Simulation summary

At the DFT (r2SCAN) level, Al4AsN2Sb in Pmm2 ((100) in-plane biaxial strain of +1%) shows a density of states within about 0.2 eV of the Fermi energy of 0.183 states/eV per atom.
According to HISS, Al8Hf in I4/mmm has a density of states within about 0.2 eV of the Fermi energy of 0.389 states/eV per atom.
At the DFT (r2SCAN) level, CoPtSi in P4/nmm (-2.25% uniaxial strain along [001]) shows a density of states within about 0.2 eV of the Fermi energy of 0.639 states/eV per atom, an energy difference ΔE with respect to the unstrained lattice of 4.974 meV atom⁻¹ and a uniaxial tensile stress (negative in compression) of -5.613 GPa.
At the LAK level, F2NbO in P4/mmm shows a density of states within about 0.2 eV of the Fermi energy of 0.498 states/eV per atom and a Fermi-surface average of vF of 4.016 10⁵ m/s.
According to HSE12s, P4W in C2/c has a density of states within about 0.2 eV of the Fermi energy of 0.045 states/eV per atom.
At the DFT-LDA level, a two-dimensional (2D) nanosheet of MoS2Se2Ta shows a density of states within about 0.2 eV of the Fermi energy of 0.543 states/eV per atom.
At the DFT (PBEsol) level, Cu6GaLa2 in P-3m1 shows a density of states within about 0.2 eV of the Fermi energy of 0.503 states/eV per atom.
At the LAK level, CoTa2 in I4/mcm (+3% [110] uniaxial strain) (remark: doubtful: the average over energy may be far from the value at the Fermi level itself, and can even change the other way) shows a density of states within about 0.2 eV of the Fermi energy of 0.840 states/eV per atom.
At the BLYP level, ordered WSi1.5Ge0.5 in Amm2 (-1.2% [100] uniaxial strain) shows a density of states within about 0.2 eV of the Fermi energy of 0.111 states/eV per atom.
At the DFT-LDA level, BiNNiO in P4/nmm (at 12 GPa) shows a density of states within about 0.2 eV of the Fermi energy of 0.277 states/eV per atom.
According to DFT (r2SCAN), Ba2LaO6Sb in P4/mmm (at the lattice parameters of Ba2TlSbO6) has a density of states within about 0.2 eV of the Fermi energy of 0.162 states/eV per atom.
According to r2SCAN+SOC, Au2CdMn in Fm-3m has a density of states within about 0.2 eV of the Fermi energy of 0.350 states/eV per atom, a largest single-site spin moment (m_max) of 4.200 μ_B and a largest magnitude of the atomic orbital moment μL of 0.016 μ_B.
At the DFT (r2SCAN) level, ordered Mg3PdAl0.5Ga0.5 in Pmm2 (-1% [010] uniaxial strain) shows a density of states within about 0.2 eV of the Fermi energy of 0.349 states/eV per atom and a uniaxial tensile stress (negative in compression) of -0.580 GPa.
According to WC, Ba2PtNiS6 in Fm-3m (at 2 GPa) has a density of states within about 0.2 eV of the Fermi energy of 1.114 states/eV per atom.
At the hybrid DFT (HSE06) level, GeIr2SiSr in I4mm shows a density of states within about 0.2 eV of the Fermi energy of 0.203 states/eV per atom, a Hill shear modulus of 89.77 GPa, a VRH Young's modulus of 213.9 GPa, an elastic stiffness coefficient c11 of 280.7 GPa, an elastic stiffness coefficient c12 of 91.63 GPa and an elastic stiffness coefficient c13 of 57.70 GPa.
At the DFT-LDA level, AuRhVZn in I-4m2 shows a density of states within about 0.2 eV of the Fermi energy of 0.878 states/eV per atom, a Fermi-surface average of vF of 1.981 10⁵ m/s, a spin polarisation near the Fermi level of 70.88 % and a largest single-site spin moment (m_max) of 1.113 μ_B.